First-principles data

| formula | symmetry | system | functional | remark | result |
|---|---|---|---|---|---|
| L10 MnGa | - | at 9 GPa | LDA | - | wavenumber of the lowest-lying optical phonon at the Brillouin zone centre (negative if imaginary) 220.0 cm^-1 |
| anti-K2NiF4-type Ca4P2O | - | +0.75% biaxial strain parallel to (110) | GLLB-SC | - | reciprocal of the direction-averaged inverse hole effective mass 0.524 m₀ |
| NbCo | Pm-3m, #221 | uniaxially strained by -0.5% along [111] | AM05 | - | net magnetic moment μ 0.00 μ_B/atom |
| MoSSe | P63mc, #186 | - | GFN1-xTB (tight binding) | doubtful: it relaxed to a cell whose proportions differ from the given one's by over 8% | C33 81.09 GPa; C44 5.90 GPa; Poisson's ratio (Hill) 0.302 |
| Zr2GeSiO8 | I-4 | - | GGA-PBEsol | - | V/N 10.1 Å³ per atom |
| TaBGe2 | P3m1 | - | GGA-PBEsol | - | V/N 16.7 Å³ per atom |
| HgZnTe2 | P-4m2, #115 | - | GGA-PBE | - | V/N 33.0 Å³ per atom |
| NaLiAl2Se4 | C2221 | - | GGA-PBEsol | - | V/N 25.1 Å³ per atom |
| GeSiO4 | C2221, #20 | uniaxially strained by -1% along [001] | HSE06@PBE | - | calculated min. direct gap 6.088 eV |
| SnSi2O6 | C2, #5 | uniaxially strained by -3% along [100] | PET-MAD-S 1.6 (machine-learned potential) | - | V/N 14.1 Å³ per atom |
| InSbSe2Te | R3m, #160 | - | LDA | - | V/N 26.6 Å³ per atom |
| InGa2P3 | P3m1, #156 | +1% biaxial strain parallel to (0001) | PET-OMAD-S (machine-learned potential) | - | strain energy 2.042 meV per atom; mean biaxial stress (tension positive) 1.490 GPa |